Calculated properties

Ba3Ga3Ge2SbO14 in No. 150 was studied in rVV10 (remark: doubtful: it includes the strain energy of another functional's geometry), where its E_form equals -2.26 eV/atom.
Within PBEsol, Co2Si in P63/mmc is found to have a frequency of the lowest Γ-point optical mode (negative values denote imaginary frequencies) of 67.99 cm-1.